{"compound": "BiAuO₂", "system": "film with its surfaces parallel to the (001) planes, about 12 Å thick, orientation given in the ordered crystal's axes, with antimony in place of the outermost bismuth", "method": "PBEsol", "IP [eV]": 5.2}
{"compound": "(001)-oriented PtVB surface", "space_group": "Cmcm, no. 63", "system": "5.8 Å thick layer", "method": "PBEsol", "D(E) averaged from about 0.2 eV below to about 0.2 eV above EF [states/eV per atom]": 0.834}
{"compound": "(112̄0)-oriented Al₅Ni₂Rh₂Ir surface", "space_group": "R3m, no. 160", "system": "6.2 Å thick layer", "method": "PET-OMat-S (machine-learned potential)", "surface energy σ [J/m^2]": 1.6}
{"compound": "Hf₂PSeS", "space_group": "P1, no. 1", "method": "PET-OMat-S (machine-learned potential)", "remark": "doubtful: it includes the strain energy of another functional's geometry", "ΔE_mix vs. R3̄m Hf₂PSe₂ and R3̄m Hf₂PS₂ [meV atom⁻¹]": -0.061}